crystal  symmetry  case  theory  remark  defect formation energy [eV]
La2Pd3AuAs4  P-4m2  neutral Au-on-Pd antisite (4-fold site), 30-atom cell, from the pure elements  r2SCAN+D3(BJ)-ATM+SOC  doubtful: it includes the strain energy of another functional's geometry  0.8